We ran rev-vdW-DF2//r2SCAN+rVV10 on the reaction HfCp(NMe2)3 → C11H22HfN3* + H* (by C-H scission; HfCp(NMe2)3 = (cyclopentadienyl)tris(dimethylamido)hafnium) at a full inhibitor layer of thiophene (bound by thiophene → C4H3S* + ½ H2; 4.7 per nm²) on bare Cu(111) (1.48 nm² cell) (remark: not checked against measurements) and found that its transition-state energy (relative to the separated reactants) is 1.52 eV, its activation barrier (from the adsorbed state) is 2.08 eV and its shift of the transition-state energy by the inhibitor (inhibited less uninhibited surface, each at its best site) is 1.87 eV.